Calculated properties

compound & space group & case & functional & remark & result \\
\hline
monoclinic HgCu2SiSTe2Se & Cm, monoclinic & +3.6% shear, axes [001] and [010] & r2SCAN+D4 & - & E(ε) − E(0) 2.628 meV/atom; τ_shear 0.970 GPa \\
Mg3Zn2O5 & R-3m & - & LAK & doubtful: it includes the strain energy of another functional's geometry & formation energy -2.47 eV atom⁻¹ \\
CuAu-ordered AlCuSe2 & - & -0.8% uniaxial deformation along [110] & PET-MAD-S 1.6+D3(BJ) (machine-learned potential) & - & wavenumber of the lowest-lying optical phonon at the Brillouin zone centre (negative if imaginary) 71.55 cm^-1 \\
cubic AuSr2As & Fm-3m, cubic & fixed Ba2AuAs cell & PBEsol & - & wavenumber of the lowest-lying optical phonon at the Brillouin zone centre (negative if imaginary) 42.37 cm^-1 \\
trigonal TlYGeI6 & P312, trigonal & - & LDA & - & atomic volume 38.9 Å³ per atom \\
Fr2CaH4 & I4/mmm & - & SOGGA & - & total (electronic + ionic) dielectric constant 9.5 \\
AlInGa2As3Sb & Amm2 & - & PBEsol & - & shear modulus (VRH average) 32.24 GPa; Hill Young's modulus E_H 81.96 GPa; Γ-point frequency of the computational cell's topmost phonon branch 320.5 cm^-1; mixing energy relative to In2Ga2As3Sb and Al2Ga2As3Sb in the Amm2 structure 22.70 meV/atom; Poisson's ratio (Voigt–Reuss–Hill average) 0.271; Vickers hardness H_V from an empirical formula 4.868 GPa \\
rhombohedral LuFClI & R3m, rhombohedral & - & PBEsol+D3(BJ) & - & atomic volume 22.2 Å³ per atom \\
tetragonal Bi2InO4Br & P4/mmm, tetragonal & - & r2SCAN & - & density 8.310 g/cc; average nearest-neighbour interatomic distance 2.389 Å; lattice parameter along the a axis 3.823 Å; lattice constant c 9.251 Å; mean distance d_avg of the 4 nearest atoms from the Bi site 2.219 Å \\
trigonal W3Se4Te2 & P-3m1, trigonal & fixed Zr3Se4Te2 cell & rVV10 & - & wavenumber of the lowest-lying optical phonon at the Brillouin zone centre (negative if imaginary) 11.30 cm^-1 \\
cubic RuNb3 & Fm-3m, cubic & - & r2SCAN & - & density 9.479 g/cc; average nearest-neighbour interatomic distance 2.785 Å; lattice parameter along the a axis 6.432 Å; mean distance d_avg of the 8 nearest atoms from the Ru site 2.785 Å \\
Mg4Sn3GeSb8 & P1 & - & r2SCAN & - & formation energy -0.19 eV atom⁻¹ \\